Calculated properties

BEEF-vdW predicts that a neutral N vacancy defect in Ca3FeN3 (P6_3/m) (28 atoms per supercell, pure elements as reference) (remark: doubtful: it includes the strain energy of another functional's geometry) has an E_f of 2.25 eV. GGA-PBEsol gives a neutral Ga vacancy defect (site 1 of 4) in Ga2AlNP2 (Cm) (36 atoms per supercell, pure elements as reference) an E_f of 0.74 eV. HSE gives a neutral La vacancy (next to 7 Pt) in La4Pt3Au (Pmm2) (32-atom cell, from the pure elements) (remark: doubtful: it includes the strain energy of another functional's geometry) an E_f of 3.19 eV. SevenNet-l3i5 (machine-learned potential) predicts that a neutral In antisite on the Ti site (next to 4 Sn and 8 Ti) in Ti5In2Sn (I4/mmm) (40 atoms per supercell, pure elements as reference) has an E_f of 0.44 eV. WC gives a neutral Mn-on-Cl antisite in MnN4H8Cl2 (C2/m) (30-atom cell, from the pure elements) (remark: doubtful: it includes the strain energy of another functional's geometry) an E_f of 7.19 eV. HSE predicts that a neutral Ni vacancy defect in TiCo2NiSi5 (P3m1) (36 atoms per supercell, pure elements as reference) (remark: doubtful: it includes the strain energy of another functional's geometry) has an E_f of 2.87 eV. GGA-PBEsol predicts that a neutral Ni vacancy defect (next to 8 Cu and 4 Ni) in Ni3Cu4 (I4/mmm) (supercell of 35 atoms, under nickel-rich conditions) has an E_f of 1.28 eV. PET-OMat-S (machine-learned potential) predicts that a neutral Al vacancy defect in HfTaAl4 (F-43m) (24 atoms per supercell, pure elements as reference) has an E_f of 0.78 eV. LDA predicts that a neutral S antisite on the Se site in Hf3S4Se2 (P31m) (27 atoms per supercell, pure elements as reference) (remark: doubtful: it includes the strain energy of another functional's geometry) has an E_f of -0.50 eV. PET-OMat-S (machine-learned potential) gives a neutral Se vacancy defect (site 1 of 5) in ordered Hf0.2Zr0.8Se2 (C2/m) (30 atoms per supercell, pure elements as reference) (remark: doubtful: it includes the strain energy of another functional's geometry) an E_f of 2.65 eV. HSE predicts that a neutral C-on-N antisite (site 2 of 3) in HfNb5C3N3 (P3m1) (48-atom cell, from the pure elements) (remark: doubtful: it includes the strain energy of another functional's geometry) has an E_f of 1.22 eV. mBEEF predicts that a neutral N-on-C antisite in Al4CN2O (I-42m) (40-atom cell, from the pure elements) (remark: doubtful: it includes the strain energy of another functional's geometry) has an E_f of -1.21 eV. HSE predicts that a neutral In interstitial in Ag9In2Ga (P4/mmm) (24-atom cell, from the pure elements) (remark: doubtful: it includes the strain energy of another functional's geometry) has an E_f of 3.60 eV. MACE-MPA-0 (machine-learned potential) gives a neutral In antisite on the Cu site in ScCoCuIn (F-43m) (32 atoms per supercell, pure elements as reference) an E_f of 0.73 eV. GGA-PBEsol predicts that a neutral P vacancy (site 3 of 3) in Ga7P3As2Sb2 (Cm) (42-atom cell, from the pure elements) (remark: doubtful) has an E_f of 3.06 eV. r²SCAN predicts that a neutral Ir antisite on the Ga site in SrRuIrGa2 (I-4m2) (25 atoms per supercell, pure elements as reference) has an E_f of 1.53 eV. HSE predicts that a neutral C vacancy defect (site 2 of 4) in Hf2Zr5C7 (R-3m) (42 atoms per supercell, pure elements as reference) (remark: doubtful: it includes the strain energy of another functional's geometry) has an E_f of 0.71 eV. rSCAN predicts that a neutral P vacancy defect (site 3 of 4) in ordered In0.125Ga0.875P (Amm2) (32 atoms per supercell, pure elements as reference) (remark: doubtful: it includes the strain energy of another functional's geometry) has an E_f of 3.78 eV. r²SCAN gives a neutral C vacancy defect (next to 6 Nb) in VNbCSn (P-3m1) (32 atoms per supercell, pure elements as reference) (remark: doubtful) an E_f of 2.04 eV. r²SCAN predicts that a neutral P self-interstitial in SrP4 (P2_1/c) (supercell of 30 atoms, under phosphorus-rich conditions) has an E_f of 1.13 eV. GGA-PBEsol predicts that a neutral O vacancy defect (5-fold site) in Ca5Bi3O12 (P-62m) (40 atoms per supercell, pure elements as reference) has an E_f of 1.92 eV. PET-MAD-S 1.6 (machine-learned potential) gives a neutral Zr interstitial in Sc6ZrSe8 (I4/mmm) (30-atom cell, from the pure elements) an E_f of 0.60 eV. r2SCAN+SOC predicts that a neutral Mg self-interstitial in Sr2MgIr4Sb3 (P-4m2) (30 atoms per supercell, pure elements as reference) (remark: doubtful: it includes the strain energy of another functional's geometry) has an E_f of 2.63 eV. GGA-PBEsol predicts that a neutral Pt-on-Al antisite (next to 8 Rh) in Rh3PtAl4 (P4/mmm) (32-atom cell, from the pure elements) has an E_f of 2.53 eV. GGA-PBEsol gives a neutral Ta vacancy defect (site 2 of 2) in ordered TaW0.5Mo0.5N2 (P2/m) (32 atoms per supercell, pure elements as reference) an E_f of 2.26 eV. vdW-DF3-opt2 gives a neutral Ga-on-Y antisite in Y2Ga3Al3 (Pmmm) (32-atom cell, from the pure elements) (remark: doubtful: it includes the strain energy of another functional's geometry) an E_f of 2.87 eV. HSE06+D3(BJ) gives a neutral F vacancy defect (site 6 of 6) in AuSb2F12 (P-1) (30 atoms per supercell, pure elements as reference) (remark: doubtful: it includes the strain energy of another functional's geometry) an E_f of 2.29 eV. r2SCAN+rVV10 gives a neutral H interstitial in Ba2HgAsBi (Cc) (30 atoms per supercell, pure elements as reference) an E_f of 0.68 eV. GGA-PBEsol predicts that a neutral Cu vacancy defect (site 1 of 2) in Cu2HgBr3I (P1) (35 atoms per supercell, pure elements as reference) has an E_f of -0.04 eV. r2SCAN+rVV10 gives a neutral Sn vacancy defect (6-fold site) in Co3Sn2 (R-3m) (supercell of 30 atoms, under cobalt-rich conditions) (remark: doubtful: it includes the strain energy of another functional's geometry) an E_f of 2.14 eV. HSE gives a neutral Zn self-interstitial in Ba3Zn4Si4 (Immm) (33 atoms per supercell, pure elements as reference) (remark: doubtful: it includes the strain energy of another functional's geometry) an E_f of 1.30 eV. LDA gives a neutral Nb vacancy defect (site 3 of 3) in Hf5Nb3CN7 (Pm) (32 atoms per supercell, pure elements as reference) (remark: doubtful: it includes the strain energy of another functional's geometry) an E_f of 1.54 eV.